Calculated properties

HSE06 hybrid DFT run on magnesium niobium oxide Mg2Nb2O7 (space group C2/m, No. 12) finished: calculated E_g = 5.0 eV
r2SCAN meta-GGA run on copper gallium technetium oxide Cu8Ga7TcO16 (space group P1, No. 1) finished: calculated E_g = 0.0 eV
HSE06 hybrid DFT run on TlSe-type thallium indium selenide finished: calculated E_g = 1.1 eV; vs observed: band gap = 1.21 eV (single crystal, indirect)
DD-r²SCANH with spin-orbit coupling run on strontium gallium nitride Sr6GaN5 (space group P63/mcm, No. 193) finished: calculated E_g = 1.6 eV
HSE06 hybrid DFT run on barium terbium palladium oxide BaTb2PdO5 (space group P4/mbm, No. 127) (remark: 4f levels left out) finished: calculated E_g = 3.9 eV
r²SCANh run on Ba8Pt8Te9O47 (space group P1), no spin finished: calculated E_g = 2.6 eV
HSE06 hybrid DFT run on calcium zinc phosphide CaZn2P2 (space group P-3m1, No. 164) finished: calculated E_g = 1.5 eV
revTPSS run on TiHg (space group P4/mmm) finished: calculated E_g = 0.0 eV
r²SCAN+rVV10 run on Na2UTe2O10 (space group C2/m, No. 12) finished: calculated E_g = 2.4 eV
HSE06 hybrid DFT run on BaAlBO4 (space group Cm, No. 8) finished: calculated E_g = 6.1 eV
r2SCAN meta-GGA run on ThN (thorium nitride) (space group P4/nmm, No. 129) finished: calculated E_g = 0.0 eV
r²SCAN+rVV10 run on Zr4O5N2 (space group Cm, No. 8) finished: calculated E_g = 2.6 eV